First-principles data

1. wurtzite AlN (P63mc), B on Al's site next to Li on Al's site, charge 0, spin 1, about C1 symmetry, nucleus: Al with 4 N at 1.87 to 1.91 Å, 3.03 Å from the atom with the most spin: DD-PBE0 on HSE06 geometries (remark: the isotropic part lacks core polarization) isotropic ²⁷Al hyperfine coupling a -14.0 MHz, axial ²⁷Al hyperfine coupling b (A∥ = a + 2b) 0.56 MHz
2. alpha-Al2O3 (R-3c), C on O's site next to Ga on Al's site, charge 0, spin 1, about C1 symmetry, nucleus: Al with 5 O at 1.85 to 1.99 Å and 1 C at 1.94 Å, 1.94 Å from the atom with the most spin: PBEsol on HSE06 geometries (remark: the isotropic part lacks core polarization) isotropic ²⁷Al hyperfine coupling a 7.86 MHz, axial ²⁷Al hyperfine coupling b (A∥ = a + 2b) 3.87 MHz